| Formula | Symmetry | Case | Method | Surface energy [J/m2] |
|---|---|---|---|---|
| ScInN2 | P4/mmm | (110) surface, 9.1 Å film | DFT (PBEsol) | 1.04 |
| PbSn4SeTe4 | I4mm | (100) surface, 4.5 Å film | DFT (PBE) | 0.14 |